DFT results

Within r2SCAN+rVV10, Cd<sub>4</sub>MnTeSe<sub>4</sub> (#82) is found to have a bulk modulus K of 52 GPa.
ErV<sub>2</sub>Al<sub>20</sub> (#227) was studied in r²SCAN, where its signed spin polarisation of the current (majority +, minority −) equals 0.00 %, its smallest principal value of the plasma frequency tensor equals 2.70 eV, its largest principal value of the plasma frequency tensor equals 2.70 eV, its ρλ figure of merit equals 28.4 10⁻¹⁶ Ω m², its resistivity times electron mean free path along the axis where the product is smallest equals 28.4 10⁻¹⁶ Ω m² and its ρ<sub>0λ</sub> along the worst transport axis equals 28.4 10⁻¹⁶ Ω m².
The (10-13) surface of YPt2Sn (P63/mmc) was studied in r2SCAN+rVV10, where its surface energy equals 1.56 J/m2.
Within HSE06, Sn6GeO8 (F-43m) is found to have a computed E<sub>g</sub> (direct) of 2.50 eV and a computed band gap with SOC of 2.14 eV.
TaSn<sub>2</sub> (#70) was studied in LDA, where its shear modulus equals 58 GPa and its elastic modulus (E) equals 149 GPa.
Within r2SCAN+rVV10, AuAsI (#63) is found to have a bulk modulus K of 32 GPa.
Si on As's site in Be2Ge2As3P (C2) was studied in the study of a defect (r2SCAN, against HSE06's band edges), where its mid-gap defect formation energy in the most favourable chemical-potential limit equals 1.33 eV and its defect formation energy at mid-gap on the lowest-energy site under the most favorable growth conditions equals 1.33 eV.
Interstitial H (H<sub>i</sub>) in Nb<sub>3</sub>C (#59) was studied in r²SCAN, where its binding energy of a single interstitial H atom equals 0.43 eV, its ΔV<sub>rel</sub>(H_i) equals 1.9 Å3 and its change in total magnetization of the cell upon insertion of one H atom equals 0.00 Bohr magnetons.
Within HSE06, La<sub>8</sub>CuGa<sub>7</sub>O<sub>24</sub> (#2) is found to have a magnetization M of 0.00 μ_B/atom.
Within HSE06, as a correction to r2SCAN+U+rVV10, the (100) surface of BiNiO(AsO4) (P-1) is found to have an IP (HSE06) of 6.48 eV and a hybrid-functional (HSE06) electron affinity at the most stable facet of 2.12 eV.
Within r²SCAN, Ba<sub>3</sub>CdTa<sub>2</sub>O<sub>9</sub> (#164) is found to have a magnetization M of 0.00 μ_B/atom.
Within r²SCAN, Hf2ZrFe9 (R-3m) is found to have an E<sub>f</sub> of -0.17 eV per atom.